indium gallium oxide (amorphous, 3 In per 1 Ga), O atom (bonded to 2 In and 1 Ga at 1.85 to 2.12 Å), quenched structure 2, no defects by r2SCAN with semicore states (remark: such values missed their lab check; a learned potential made the glass) -> quadrupole coupling C_Q of ¹⁷O 4.52 MHz
indium zinc oxide (amorphous, 1 In per 1 Zn), O atom (bonded to 3 In and 1 Zn; 2.89 Å from the defect) at an O vacancy holding two H (charge 0; as two H on metals; the missing O was bonded to 4 In; nearest metals In at 2.1 Å, In at 2.1 Å, In at 2.3 Å, In at 2.5 Å and In at 3.5 Å) by r2SCAN (remark: such values missed their lab check; a learned potential made the glass; includes a lasting rearrangement of the glass) -> quadrupole coupling C_Q of ¹⁷O 1.37 MHz, field-gradient asymmetry η 0.59
amorphous Ga2O3, O atom (bonded to 3 Ga; 2.72 Å from the defect) at an O vacancy (charge 0; the missing O was bonded to 3 Ga; nearest metals Ga at 1.1 Å, Ga at 1.7 Å, Ga at 2.6 Å, Ga at 3.1 Å and Ga at 3.5 Å) by r2SCAN (remark: such values missed their lab check; a learned potential made the glass) -> quadrupole coupling C_Q of ¹⁷O 6.62 MHz, field-gradient asymmetry η 0.29
amorphous In-Ga-Zn-O (In:Ga:Zn = 3:1:2), O atom (bonded to 1 In and 2 Ga; to 1 In and 3 Ga without the defect; 2.33 Å from the defect) at an O vacancy holding one H (charge -1; as H on metal; the missing O was bonded to 2 In and 1 Ga; nearest metals In at 2.0 Å, In at 2.3 Å, Ga at 2.4 Å, Ga at 3.0 Å and Zn at 3.5 Å) by HSE06 on r2SCAN geometries (remark: such values missed their lab check; a learned potential made the glass; metals trap two of the electrons, and in HSE06 such forms are almost never as stable as charge +1) -> quadrupole coupling C_Q of ¹⁷O 2.77 MHz
InGaZnO₄ in the amorphous phase, O atom (bonded to 1 In, 1 Ga and 2 Zn; 3.94 Å from the defect) at an O vacancy (charge 0; the missing O was bonded to 1 In, 1 Ga and 2 Zn; nearest metals Ga at 1.7 Å, Zn at 1.8 Å, Zn at 2.3 Å, In at 2.4 Å and Zn at 3.2 Å) by r2SCAN (remark: such values missed their lab check; a learned potential made the glass; the sign means little, as η is near 1) -> quadrupole coupling C_Q of ¹⁷O 3.47 MHz, field-gradient asymmetry η 0.97
indium gallium oxide (amorphous, 1 In per 1 Ga), O atom (of a hydroxyl; neighbours Ga at 2.04 Å (which has 5 O), In at 2.09 Å (6 O); H at 0.982 Å; 0.98 Å from the defect) at interstitial H (charge +1; as a hydroxyl; nearest metals In at 2.7 Å, Ga at 2.7 Å, In at 2.7 Å, Ga at 2.8 Å and In at 2.9 Å) by r2SCAN (remark: such values missed their lab check; a learned potential made the glass; includes a lasting rearrangement of the glass) -> quadrupole coupling C_Q of ¹⁷O -5.45 MHz, field-gradient asymmetry η 0.84
amorphous In-Ga-Zn-O (In:Ga:Zn = 2:1:3), O atom (bonded to 1 In and 2 Zn; to 1 In and 3 Zn without the defect; 3.83 Å from the defect) at interstitial H (charge +1; as a hydroxyl; nearest metals In at 2.3 Å, Zn at 2.5 Å, In at 2.6 Å, Zn at 3.0 Å and In at 3.1 Å) by LAK on r2SCAN geometries (remark: such values missed their lab check; a learned potential made the glass) -> quadrupole coupling C_Q of ¹⁷O 3.94 MHz
amorphous In-Ga-Zn-O (In:Ga:Zn = 2:1:2), O atom (bonded to 2 In and 1 Zn; 3.93 Å from the defect) at interstitial H (charge -1; as H on metal; nearest metals Zn at 1.5 Å, Zn at 1.9 Å, Zn at 2.3 Å, In at 2.7 Å and Zn at 3.3 Å) by r2SCAN (remark: such values missed their lab check; a learned potential made the glass; usually not the lowest form at this charge; includes a lasting rearrangement of the glass; the sign means little, as η is near 1) -> quadrupole coupling C_Q of ¹⁷O 4.52 MHz, field-gradient asymmetry η 0.91